When an O atom (bonded to 3 Ru of the surface; accepting an H bond from O) of reacted O3 (split into H2O2 (with H2 from the slab, on Ru) and O (on Ru)) on (0001) surface of ruthenium with every fcc hollow occupied by one hydrogen atom (adsorbed at a surface density of 0.99 × 10¹⁴ per cm²) is calculated with r2SCAN ΔSCF on r2SCAN+rVV10 geometries (remark: not checked against measurements; other products may be lower), the ΔBE(O 1s) relative to O-bonded O in O3 gas, after adding the adsorbate-free surface work function Φ is -6.93 eV, the initial-state contribution to the O 1s core-level shift relative to O bonded to O in gas-phase O3 (work function of the adsorbate-free surface added) is -1.83 eV and the ΔBE_final-state(O 1s) relative to O bonded to O in O3(g) after adding Φ of the adsorbate-free surface is -5.10 eV.

When the reaction O-[C3H9Si]* + MoCl5 → O-MoCl4* + [C3H9Si]Cl at a full inhibitor layer of (dimethylamino)trimethylsilane (bound by SiMe3(NMe2) + H* → SiC3H9* + C2H7N; 0.7 per nm²) on methylated amorphous SiO2 (a model of SiOCH), with 2.8 Si-CH3 and 1.4 OH per nm² (1.45 nm² cell) is calculated with optB88-vdW//r2SCAN+rVV10 (remark: not checked against measurements; one patch of a glass that a learned potential made; the slab may have a lower form), the TS energy relative to separated reactants is 1.14 eV, the ETS − EIS, with the adsorbed state as initial state (IS) is 1.88 eV, the reaction energy before product desorption, relative to the separated reactants is -0.74 eV and the energy of the separated products relative to the separated reactants is -0.06 eV.

We ran rev-vdW-DF2 on the reaction Mo(PhEt)2* → Mo(cyclo[C(CHCH3)CHCHCHCHCH])(PhEt)* + H* on Mo(110) precovered with 9.1 NH per nm² (1.75 nm² cell, PhEt: ethylbenzene) (remark: this method missed its lab check on clean surfaces' barriers; the layer rearranges into a higher form than its reference, and a lower one may exist; it binds differently on the clean surface) and found that its ETS(covered) − ETS(clean), both relative to the gas phase is 1.44 eV.

We ran HSE06 on r2SCAN geometries on the metal atom (of those within 4 Å) whose 1s level changes most at interstitial H (charge +1) in a-InGaZnO4 (cooling rate 270 K/ps) (remark: such values missed their lab check; a learned potential made the glass; some sites include a lasting rearrangement of the glass) and found that its absolute ⁶⁷Zn C_Q (mean of 12 sites where that metal is Zn) is 35.4 MHz, its smallest absolute ⁶⁷Zn quadrupole coupling constant C_Q among 12 sites occupied by Zn is 16.6 MHz, its max abs(C_Q) of ⁶⁷Zn over 12 sites where the atom is Zn is 53.1 MHz, its SD (1σ) of abs(C_Q) for ⁶⁷Zn over 12 Zn sites is 12.1 MHz, its size of the quadrupole coupling C_Q of ⁶⁷Zn (mean over the 4 sites where it's bonded to 3 O) is 49.2 MHz and its size of the quadrupole coupling C_Q of ⁶⁷Zn (mean over the 7 sites where it's bonded to 4 O) is 30.3 MHz.

We ran HSE06-D3(BJ)//r2SCAN+rVV10 on an inhibitor layer of trimethoxy(phenyl)silane (bound by SiPh(OMe)3 + H* → SiC8H11O2* + CH4O) on amorphous HfO2 with 6.7 OH per nm² (1.19 nm² cell) (remark: r2SCAN+rVV10 missed its lab check on layers' densities and losses; one patch of a glass that a learned potential made; sensitive to the site) and found that its coverage-dependent reaction energy per added molecule (0 to 0.8 molecules per nm²) is -1.45 eV, its coverage-dependent reaction energy per added molecule (0.8 to 1.7 molecules per nm²) is -1.23 eV, its coverage-dependent reaction energy per added molecule (1.7 to 2.5 molecules per nm²) is -0.64 eV and its coverage-dependent reaction energy per added molecule (2.5 to 3.3 molecules per nm²) is 0.69 eV.

When antipolar orthorhombic (Pbca) ZrO2 with Ba on 3.12% of the cation sites and compensating vacancies on 1.56% of the O sites (clamped to the polar phase's (001) plane at +2% biaxial strain, in its own lowest orientation, one quasi-random Zr31BaO63 cell) is calculated with LDA (remark: not checked against measurements), the pseudocubic short-axis length is 4.916 Å, the median of the three pseudocubic lattice parameters is 5.117 Å and the max(apc, bpc, cpc) is 5.337 Å.

We ran rev-vdW-DF2//r2SCAN+rVV10 on the reaction C3H7Cl2Si* + H2 → C3H8Cl2Si + H* at a full inhibitor layer of trichloro(propyl)silane (bound by Si(nPr)Cl3 + H* → SiC3H7Cl2* + HCl; 2.6 per nm²) on a-Si3N4 with 4.3 NH2/nm² and 4.3 NH/nm² (surface cell area 1.16 nm²) (remark: r2SCAN+rVV10 missed its lab check on layers' densities and losses; its edge-sharing tetrahedra may be unusually reactive; one patch of a glass that a learned potential made; the slab has a lower form) and found that its reaction energy before product desorption, relative to the separated reactants is 0.56 eV, its energy of the separated products relative to the separated reactants is 1.07 eV and its gaseous product desorption energy is 0.51 eV.

We ran r2SCAN on an In atom (bonded to 5 O; 3.66 Å from the defect) at an O vacancy (charge 0; the missing O was bonded to 1 Ga and 2 Zn; nearest metals Zn at 1.6 Å, Ga at 1.6 Å, Zn at 2.2 Å, Zn at 2.6 Å and Ga at 3.3 Å) in amorphous mixed oxide of indium, gallium and zinc in the atomic proportions 1:3:6 (remark: such values missed their lab check, which had only other elements; a learned potential made the glass; the sign means little, as η is near 1) and found that its C_Q (e²qQ/h) of ¹¹⁵In is 154 MHz and its electric-field-gradient (EFG) asymmetry η is 0.99.

When the reaction CCHCHCHCCHCHC* → CHCHCHC* + CCHCHC* on Rh(111) precovered with 4.0 N per nm² (1.01 nm² cell) is calculated with rev-vdW-DF2 (remark: this method missed its lab check on clean surfaces' barriers; the layer rearranges into a higher form than its reference, and a lower one may exist), the intrinsic activation energy of the surface step, from the adsorbed reactant is 1.42 eV, the reverse activation barrier from the separately adsorbed products is 0.90 eV and the ETS(covered) − ETS(clean), both relative to the gas phase is 1.05 eV.

We ran RPBE on rescaled r2SCAN geometries on a free-standing (110) slab, 1.21 nm thick, of cubic nickel monoaluminide [Pm-3m] (slab of 6 atomic layers, ordered O adlayer (8.6 atoms/nm²) on the top surface) (remark: not checked against measurements) and found that its E_ads per O atom (vs. ½ O2, negative = exothermic, ZPE excluded) is -3.14 eV.

When zinc on an aluminum site at a coherent twin boundary (CTB) on (111) in cubic aluminum [Fm-3m] (with respect to the same site in the bulk) is calculated with PBEsol on rescaled r2SCAN geometries (VASP) (remark: not checked against measurements), the site energy at 0.0 Å from the fault center (hexagonal stacking) is 0.003 eV, the site energy ΔE in a cubic (ABC) stacking environment, 2.3 Å from the central plane of the planar defect is 0.008 eV and the site energy ΔE in a cubic (ABC) stacking environment, 4.6 Å from the central plane of the planar defect is -0.007 eV.

We ran G0W0 from r2SCAN + r2SCAN relaxation energies on S_{O} in YAG (yttrium aluminum garnet) [Ia-3d] (remark: an unsure finite-size correction; the host's gap may be too narrow; not converged with the cell's size; not checked against measurements) and found that its E(6+/4+) - E_VBM is 1.40 eV and its E(4+/2+) - E_VBM is 1.95 eV.

When the aqueous equilibrium [NbOF3(OH)(H2O)]⁻ + HF ⇌ [NbOF4(H2O)]⁻ + H2O is calculated with PBE0-D3(BJ)/SMD//B3LYP-D4 with 12 explicit outer waters (remark: not checked against measurements, and ωB97M-V/SMD's mean absolute error on binding constants is 1.8 log units), the log K value for the reaction at 25 °C is 5.7.

We ran PBEsol on monoclinic ZrO2 of space group P21/c doped with La (3.12% of cation sites) and Y (3.12% of cation sites), compensated by vacancies on 1.56% of O sites (fully relaxed Zr30LaYO63 supercell, one special quasi-random structure) (remark: not checked against measurements) and found that its total energy relative to the ferroelectric orthorhombic phase (Pca21) is -34.4 meV per formula unit.

We ran PBEsol at r2SCAN's lattice on the N_{O}–V_{In} center in c-indium sesquioxide (charge state +2, C1 symmetry) (remark: the defect has a further local mode, which wasn't calculated) and found that its average distance between the defect N atom and 2 neighboring O atoms is 1.262 Å.

We ran rev-vdW-DF2 with HSE06 band edges on Mo_{Si} in tetragonal ordered Ge0.25Si0.75 [P-4m2] (at the 1c position of the ordered alloy, a site surrounded by 4 Si at 2.36 Å on average, with chemical potentials set to their elemental values) (remark: not checked against measurements) and found that its formation energy ΔEf with the Fermi level at the center of the bandgap is 3.07 eV and its most stable charge state with the Fermi level at midgap is 0.00 e.